Calculated properties

DFT-r2SCAN predicts that a Ge dangling bond (backed by two Ge and one Si) near the interface of SiO2 on relaxed Si0.25Ge0.75(001) (0.5 Å into the Si0.25Ge0.75 from interface 2, total charge -1, reaction: Ge-H + H in a bond of the channel → bare Ge + H2) (remark: one path at one site in one model; the bonds that change differ from those named; the products have a lower arrangement; only H's modes are counted, with one too many at the saddle; the same calculation in HSE06 missed its lab check) has a zero-point correction to the forward barrier (with hydrogen) of -0.035 eV, a zero-point correction to the forward barrier (with deuterium) of -0.025 eV, a zero-point correction to the reverse barrier (with hydrogen) of -0.039 eV, a zero-point correction to the reverse barrier (with deuterium) of -0.028 eV, a zero-point correction to the reaction energy (with hydrogen) of 0.004 eV and a zero-point correction to the reaction energy (with deuterium) of 0.003 eV. PBEsol at r2SCAN's lattice gives a Be-for-Ga substitution complexed with a F-for-O substitution in β-gallium oxide (charge 0, at a 4-fold site of Ga and a 3-fold site of O, Cs symmetry, local vibrational mode: the 2nd highest of 2) (remark: its lab check passed, but had no case like this; may lie within the host's longitudinal optical band) a harmonic wavenumber of 830 cm-1. DFT-HSE06 predicts that an Al-for-Si substitution complexed with a B-for-Si substitution in Si$_2$N$_2$O (disilicon dinitride oxide) in Cmc2$_1$ (charge +1, spin 3/2, about C1 symmetry, nucleus: N with 1 B at 1.66 Å and 2 Si at 1.81 to 1.82 Å, 2.58 Å from the atom with the most spin) has a principal ¹⁴N hyperfine value (smallest in size) of -0.91 MHz, a principal ¹⁴N hyperfine value (middle in size) of -1.87 MHz, a principal ¹⁴N hyperfine value (largest in size) of 35.3 MHz and a core-polarization part of the isotropic ¹⁴N hyperfine coupling of -12.6 MHz. BEEF-vdW on rev-vdW-DF2 geometries predicts that an ordered monolayer of the alcohol C18H38O (R-OH → RO* + H*, R = octadecyl, H* on a surface anion) on bare SnO$_2$(110) in the rutile structure (remark: this kind of calculation missed its lab check; sensitive to the slab's thickness; at one density or more, protons moved, so the layer isn't quite the equation's product) has a packing density with the lowest energy per molecule (out of 2.33, 3.11 and 4.66) of 2.33 molecules/nm². PBEsol on HSE06 geometries gives a Co-for-In substitution in bixbyite indium oxide (charge -1, spin 3/2, on the In site with 6 O at a mean 2.19 Å, about C2 symmetry, nucleus: In with 6 O at 2.16 to 2.21 Å, 3.78 Å from the atom with the most spin, mean of 2 alike) (remark: rough, as it's sensitive to the k-mesh; the isotropic part lacks core polarization) an isotropic ¹¹⁵In hyperfine coupling a of 4.20 MHz and an axial ¹¹⁵In hyperfine coupling b (A∥ = a + 2b) of 0.79 MHz. r2SCAN+rVV10 gives the band of the antisymmetric W-F stretch of F bonded to Mo and W (2 modes per cell) at the reacting site before the step WF5* → WF4* + F* (earlier: WF6 dissociates at its bond to F) on bare Mo(110) (1.1 nm² cell) (remark: such values missed their lab check in r2SCAN+rVV10) a harmonic wavenumber (intensity-weighted mean) of 508 cm-1. HSE06 on r2SCAN geometries gives an In atom (bonded to 6 O; 3.78 Å from the defect) at an O vacancy (charge +2; the missing O was bonded to 3 In; nearest metals In at 1.8 Å, In at 2.1 Å, In at 2.5 Å, In at 3.3 Å and Ga at 3.3 Å) in amorphous In-Ga oxide (In:Ga = 2:1) (remark: such values missed their lab check, which had only other elements; a learned potential made the glass; includes a lasting rearrangement of the glass; the sign means little, as η is near 1) a quadrupole coupling C_Q of ¹¹⁵In of -118 MHz. TASK predicts that V_O with added F near the a-ZrO$_2$/a-SiO$_2$ interface (a-ZrO$_2$ side of interface 1, d = 0.3 Å) (remark: one site in one model; the glass itself may hold the carrier; the same calculation in HSE06 missed its lab check) has a transition level above valence band of amorphous ZrO2 (+1/0) of 4.41 eV and a transition level above valence band of amorphous ZrO2 (0/-1) of 4.41 eV.